Simulation summary

[HSE06] K3AuO2 (space group Ibam, #72): lowest zone-center optical phonon frequency (negative if imaginary) = 41.53 cm⁻¹